- ilmenite-type O₃TiZn in No. 148: rev-vdW-DF2 net moment 0.00 μB/atom
- Li₂O₄Os in No. 2: r²SCAN+rVV10 net moment 0.00 μB/atom
- CaO₆U₂ in No. 164: r2SCAN (remark: the magnetic order is undecided) net moment 0.22 μB/atom
- Fe₁₁Os₅ in No. 123: r2SCAN net moment 2.06 μB/atom